Calculated properties

aluminium nitride (AlN), complex formed by Hf at the Al position and S at the N position, charge +1, spin 1/2, about Cs symmetry, nucleus: N with 3 Al at 1.86 to 1.88 Å and 1 Hf at 2.11 Å, 2.11 Å from the atom with the most spin; DD-PBE0 on HSE06 geometries; isotropic ¹⁴N hfcc -1.15 MHz; axial part b of the ¹⁴N hyperfine interaction (A∥ = a_iso + 2b) 2.15 MHz; ¹⁴N nuclear quadrupole coupling constant -0.69 MHz; net spin within the atom's Voronoi cell 0.053 electrons